{"formula": "a-InZnO (In:Zn = 1:3)", "case": "hydroxyl's H at an O vacancy holding two H (charge +2)", "xc": "HSE06 on r2SCAN geometries", "remark": "such values missed their lab check, which had only other elements; a learned potential made the glass", "size of the quadrupole coupling C_Q of ²H (mean over 7 sites) [MHz]": 0.249, "size of the quadrupole coupling C_Q of ²H (lowest of 7 sites) [MHz]": 0.171, "size of the quadrupole coupling C_Q of ²H (highest of 7 sites) [MHz]": 0.297, "scatter (1σ) of the size of the quadrupole coupling C_Q of ²H (over 7 sites) [MHz]": 0.047}
{"formula": "amorphous In-Zn oxide (In:Zn = 1:5)", "case": "H on metal at an O vacancy holding one H (charge +1)", "xc": "HSE06 on r2SCAN geometries", "remark": "such values missed their lab check, which had only other elements; a learned potential made the glass; some sites include a lasting rearrangement of the glass", "size of the quadrupole coupling C_Q of ²H (mean over the 3 sites where it's bonded to 3 Zn) [MHz]": 0.041}
{"formula": "amorphous InGaZnO4 with a low mass density of 5.24 g cm⁻³", "case": "hydroxyl's H at interstitial H (charge +1)", "xc": "LAK on r2SCAN geometries", "remark": "such values missed their lab check, which had only other elements; a learned potential made the glass; some sites aren't minima in HSE06; some sites include a lasting rearrangement of the glass", "size of the quadrupole coupling C_Q of ²H (mean over 36 sites) [MHz]": 0.265, "size of the quadrupole coupling C_Q of ²H (lowest of 36 sites) [MHz]": 0.181, "size of the quadrupole coupling C_Q of ²H (highest of 36 sites) [MHz]": 0.304, "scatter (1σ) of the size of the quadrupole coupling C_Q of ²H (over 36 sites) [MHz]": 0.033}
{"formula": "a-GaZnO (Ga:Zn = 1:1)", "case": "H on metal at an O vacancy holding one H (charge -1; with two electrons trapped on metals)", "xc": "LAK on r2SCAN geometries", "remark": "such values missed their lab check, which had only other elements; a learned potential made the glass; some sites may ionize in a larger cell; some sites aren't minima in HSE06; some sites include a lasting rearrangement of the glass", "size of the quadrupole coupling C_Q of ²H (mean over the 11 sites where it's bonded to 1 Ga and 1 Zn) [MHz]": 0.069, "size of the quadrupole coupling C_Q of ²H (mean over the 8 sites where it's bonded to 2 Zn) [MHz]": 0.072}
{"formula": "a-GaZnO (Ga:Zn = 5:1)", "case": "H on metal at an O vacancy holding two H (charge 0)", "xc": "LAK on r2SCAN geometries", "remark": "such values missed their lab check, which had only other elements; a learned potential made the glass; some sites include a lasting rearrangement of the glass", "size of the quadrupole coupling C_Q of ²H (mean over 16 sites) [MHz]": 0.078, "size of the quadrupole coupling C_Q of ²H (lowest of 16 sites) [MHz]": 0.038, "size of the quadrupole coupling C_Q of ²H (highest of 16 sites) [MHz]": 0.105, "scatter (1σ) of the size of the quadrupole coupling C_Q of ²H (over 16 sites) [MHz]": 0.019, "size of the quadrupole coupling C_Q of ²H (mean over the 3 sites where it's bonded to 1 Ga) [MHz]": 0.079, "size of the quadrupole coupling C_Q of ²H (mean over the 9 sites where it's bonded to 2 Ga) [MHz]": 0.077}
{"formula": "a-GaZnO (Ga:Zn = 1:5)", "case": "hydroxyl's H at interstitial H (charge +1)", "xc": "HSE06 on r2SCAN geometries", "remark": "such values missed their lab check, which had only other elements; a learned potential made the glass; some sites include a lasting rearrangement of the glass", "size of the quadrupole coupling C_Q of ²H (mean over 28 sites) [MHz]": 0.242, "size of the quadrupole coupling C_Q of ²H (lowest of 28 sites) [MHz]": 0.165, "size of the quadrupole coupling C_Q of ²H (highest of 28 sites) [MHz]": 0.299, "scatter (1σ) of the size of the quadrupole coupling C_Q of ²H (over 28 sites) [MHz]": 0.046, "size of the quadrupole coupling C_Q of ²H (mean over the 5 sites where its O is bonded to 1 Ga and 2 Zn) [MHz]": 0.239, "size of the quadrupole coupling C_Q of ²H (mean over the 19 sites where its O is bonded to 3 Zn) [MHz]": 0.246}
{"formula": "amorphous In-Ga-Zn oxide (In:Ga:Zn = 2:3:1)", "case": "hydroxyl's H at an O vacancy holding two H (charge +2)", "xc": "HSE06 on r2SCAN geometries", "remark": "such values missed their lab check, which had only other elements; a learned potential made the glass; some sites include a lasting rearrangement of the glass", "size of the quadrupole coupling C_Q of ²H (mean over 8 sites) [MHz]": 0.265, "size of the quadrupole coupling C_Q of ²H (lowest of 8 sites) [MHz]": 0.217, "size of the quadrupole coupling C_Q of ²H (highest of 8 sites) [MHz]": 0.290, "scatter (1σ) of the size of the quadrupole coupling C_Q of ²H (over 8 sites) [MHz]": 0.026}
{"formula": "a-In–Ga–Zn–O with cation ratio In:Ga:Zn = 3:1:2", "case": "H on metal at an O vacancy holding two H (charge 0)", "xc": "HSE06 on r2SCAN geometries", "remark": "such values missed their lab check, which had only other elements; a learned potential made the glass; some sites include a lasting rearrangement of the glass", "size of the quadrupole coupling C_Q of ²H (mean over 16 sites) [MHz]": 0.059, "size of the quadrupole coupling C_Q of ²H (lowest of 16 sites) [MHz]": 0.025, "size of the quadrupole coupling C_Q of ²H (highest of 16 sites) [MHz]": 0.091, "scatter (1σ) of the size of the quadrupole coupling C_Q of ²H (over 16 sites) [MHz]": 0.017, "size of the quadrupole coupling C_Q of ²H (mean over the 6 sites where it's bonded to 2 In) [MHz]": 0.056, "size of the quadrupole coupling C_Q of ²H (mean over the 3 sites where it's bonded to 1 In and 1 Zn) [MHz]": 0.070}
{"formula": "a-In–Ga–Zn–O with cation ratio In:Ga:Zn = 1:3:2", "case": "hydroxyl's H at interstitial H (charge +1)", "xc": "HSE06 on r2SCAN geometries", "remark": "such values missed their lab check, which had only other elements; a learned potential made the glass; some sites include a lasting rearrangement of the glass", "size of the quadrupole coupling C_Q of ²H (mean over the 3 sites where its O is bonded to 1 Ga and 2 Zn) [MHz]": 0.200, "size of the quadrupole coupling C_Q of ²H (mean over the 6 sites where its O is bonded to 1 In and 1 Ga) [MHz]": 0.243, "size of the quadrupole coupling C_Q of ²H (mean over the 4 sites where its O is bonded to 1 In, 1 Ga and 1 Zn) [MHz]": 0.261, "size of the quadrupole coupling C_Q of ²H (mean over the 3 sites where its O is bonded to 1 In and 1 Zn) [MHz]": 0.247, "size of the quadrupole coupling C_Q of ²H (mean over the 5 sites where its O is bonded to 1 In and 2 Zn) [MHz]": 0.257}
{"formula": "a-In–Ga–Zn–O with cation ratio In:Ga:Zn = 1:4:1", "case": "H on metal at an O vacancy holding one H (charge -1; with two electrons trapped on metals)", "xc": "LAK on r2SCAN geometries", "remark": "such values missed their lab check, which had only other elements; a learned potential made the glass; some sites may ionize in a larger cell; some sites include a lasting rearrangement of the glass; most sites are probably less stable than at charge +1", "size of the quadrupole coupling C_Q of ²H (mean over 26 sites) [MHz]": 0.073, "size of the quadrupole coupling C_Q of ²H (lowest of 26 sites) [MHz]": 0.037, "size of the quadrupole coupling C_Q of ²H (highest of 26 sites) [MHz]": 0.109, "scatter (1σ) of the size of the quadrupole coupling C_Q of ²H (over 26 sites) [MHz]": 0.019, "size of the quadrupole coupling C_Q of ²H (mean over the 8 sites where it's bonded to 1 Ga) [MHz]": 0.081, "size of the quadrupole coupling C_Q of ²H (mean over the 7 sites where it's bonded to 2 Ga) [MHz]": 0.078}
{"formula": "a-InGaO (In:Ga = 3:1)", "case": "hydroxyl's H at interstitial H (charge +1)", "xc": "r2SCAN meta-GGA", "remark": "such values missed their lab check, which had only other elements; a learned potential made the glass; some sites aren't minima in HSE06; some sites include a lasting rearrangement of the glass", "size of the quadrupole coupling C_Q of ²H (mean over 33 sites) [MHz]": 0.238, "size of the quadrupole coupling C_Q of ²H (lowest of 33 sites) [MHz]": 0.141, "size of the quadrupole coupling C_Q of ²H (highest of 33 sites) [MHz]": 0.288, "scatter (1σ) of the size of the quadrupole coupling C_Q of ²H (over 33 sites) [MHz]": 0.039, "size of the quadrupole coupling C_Q of ²H (mean over the 9 sites where its O is bonded to 2 In and 1 Ga) [MHz]": 0.231, "size of the quadrupole coupling C_Q of ²H (mean over the 17 sites where its O is bonded to 3 In) [MHz]": 0.234}
{"formula": "a-In–Ga–Zn–O with cation ratio In:Ga:Zn = 2:1:3", "case": "H on metal at an O vacancy holding one H (charge +1)", "xc": "LAK on r2SCAN geometries", "remark": "such values missed their lab check, which had only other elements; a learned potential made the glass; some sites include a lasting rearrangement of the glass", "size of the quadrupole coupling C_Q of ²H (mean over the 6 sites where it's bonded to 1 In and 1 Zn) [MHz]": 0.051}
{"formula": "a-In–Ga–Zn–O with cation ratio In:Ga:Zn = 1:1:4", "case": "hydroxyl's H at interstitial H (charge -1; with two electrons trapped on metals)", "xc": "LAK on r2SCAN geometries", "remark": "such values missed their lab check, which had only other elements; a learned potential made the glass; most sites may ionize in a larger cell; some sites aren't minima in HSE06; some sites include a lasting rearrangement of the glass; most sites are probably less stable than at charge +1", "size of the quadrupole coupling C_Q of ²H (mean over the 4 sites where its O is bonded to 1 In and 2 Zn) [MHz]": 0.228, "size of the quadrupole coupling C_Q of ²H (mean over the 7 sites where its O is bonded to 3 Zn) [MHz]": 0.221}
{"formula": "a-InGaO (In:Ga = 1:1)", "case": "H on metal at an O vacancy holding one H (charge +1)", "xc": "HSE06 on r2SCAN geometries", "remark": "such values missed their lab check, which had only other elements; a learned potential made the glass; some sites aren't minima in HSE06; some sites include a lasting rearrangement of the glass", "size of the quadrupole coupling C_Q of ²H (mean over 24 sites) [MHz]": 0.067, "size of the quadrupole coupling C_Q of ²H (lowest of 24 sites) [MHz]": 0.040, "size of the quadrupole coupling C_Q of ²H (highest of 24 sites) [MHz]": 0.098, "scatter (1σ) of the size of the quadrupole coupling C_Q of ²H (over 24 sites) [MHz]": 0.016, "size of the quadrupole coupling C_Q of ²H (mean over the 3 sites where it's bonded to 2 Ga) [MHz]": 0.066, "size of the quadrupole coupling C_Q of ²H (mean over the 5 sites where it's bonded to 2 In) [MHz]": 0.057}
{"formula": "a-GaZnO (Ga:Zn = 2:1)", "case": "H on metal at interstitial H (charge -1)", "xc": "r2SCAN meta-GGA", "remark": "such values missed their lab check, which had only other elements; a learned potential made the glass; some sites include a lasting rearrangement of the glass; most sites probably have a lower form", "size of the quadrupole coupling C_Q of ²H (mean over the 13 sites where it's bonded to 1 Ga and 1 Zn) [MHz]": 0.067, "size of the quadrupole coupling C_Q of ²H (mean over the 3 sites where it's bonded to 2 Zn) [MHz]": 0.065}
{"formula": "a-InZnO (In:Zn = 1:2)", "case": "H on metal at an O vacancy holding one H (charge -1; with two electrons trapped on metals)", "xc": "r2SCAN meta-GGA", "remark": "such values missed their lab check, which had only other elements; a learned potential made the glass; most sites may ionize in a larger cell; some sites include a lasting rearrangement of the glass; most sites are probably less stable than at charge +1", "size of the quadrupole coupling C_Q of ²H (mean over the 10 sites where it's bonded to 2 Zn) [MHz]": 0.057}
{"formula": "a-In–Ga–Zn–O with cation ratio In:Ga:Zn = 1:1:2", "case": "H on metal at an O vacancy holding two H (charge 0)", "xc": "r2SCAN meta-GGA", "remark": "such values missed their lab check, which had only other elements; a learned potential made the glass; some sites include a lasting rearrangement of the glass", "size of the quadrupole coupling C_Q of ²H (mean over 16 sites) [MHz]": 0.065, "size of the quadrupole coupling C_Q of ²H (lowest of 16 sites) [MHz]": 0.051, "size of the quadrupole coupling C_Q of ²H (highest of 16 sites) [MHz]": 0.087, "scatter (1σ) of the size of the quadrupole coupling C_Q of ²H (over 16 sites) [MHz]": 0.010}